At the r2SCAN level, Cl9Cu2MgRb3 (P-3m1, No. 164) shows a hole mass (in the ab plane) of 1.8 m_e and a hole mass (along c) of 1.4 m_e. According to r2SCAN, LiLu(CN2)2 (Pbcn) has a quadrupole coupling size (Lu) of 782 MHz, a highest NQR line (Lu) of 167 MHz, a field gradient Vzz (C) of -4.23 ×10²¹ V/m² and a field gradient's asymmetry (C) of 0.03. According to r²SCAN+U+rVV10, Cl6Na2W (P2_1/c, No. 14) has a Curie Weiss temperature of -4.1 K. At the r²SCAN+rVV10 level, CaSe2 (Pa-3, No. 205) shows a shear modulus of 14.8 GPa, a Young's modulus of 39.8 GPa, a Poisson ratio of 0.35, a density of 3.93 g/cm³, a hydrostatic bulk modulus of 43.4 GPa and a universal anisotropy index of 0.25. According to r2SCAN, Ir2PtV (Ama2, No. 40) has a calculated band gap of 0.00 eV. At the r2SCAN level, AgPd2Te2 (C2/m) shows a mean Bader basin volume (Ag) of 17.6 Å³, a mean Bader basin volume (Pd) of 18.2 Å³ and a mean Bader basin volume (Te) of 27.9 Å³. At the r²SCAN+rVV10 level, Ba3Au3As2 (Cmcm) shows a plasma frequency of 1.39 eV, a rms Fermi velocity of 2.86 ×10⁵ m/s, a resistivity times mean free path of 80.9 ×10⁻¹⁶ Ω m², a lowest plasma frequency of 0.55 eV, a highest plasma frequency of 2.27 eV and a resistivity times mean free path along best axis of 32.5 ×10⁻¹⁶ Ω m². At the r2SCAN level, ordered Mg0.5Hg0.5O (R-3m, No. 166) shows a mean Bader charge (Mg) of 1.76 e, a mean Bader charge (Hg) of 0.80 e and a mean Bader charge (O) of -1.28 e. According to r²SCAN+rVV10, the 193Ir Mössbauer spectrum of MgIrCl6 (C2) has an isomer shift against Ir metal (Ir) of -1.18 mm/s. According to r²SCAN+rVV10 shifted to the HSE06 gap, Cd2Cl8NaSc (P2/m, No. 10) has a refractive index at long wavelengths of 1.83, an electronic permittivity of 3.35, a refractive index at 589 nm of 1.87, a birefringence at long wavelengths of 0.040, a birefringence at 589 nm of 0.042 and a Abbe number of 30. According to r2SCAN, AsNi3 (I-4, No. 82) has a volume of 11.7 Å³/atom. At the r2SCAN level, La2MgIr3Al4 (P-4m2) shows a quadrupole coupling size (Mg) of 2.11 MHz and a highest NQR line (Mg) of 0.633 MHz.